NbS4W in No. 38
functional: r²SCAN+SOC
density of states within about 0.2 eV of the Fermi level: 0.434 states/eV per atom

BiCuLa2S5 in No. 46
functional: HISS
remark: doubtful
mean electron effective mass: 0.60 m_e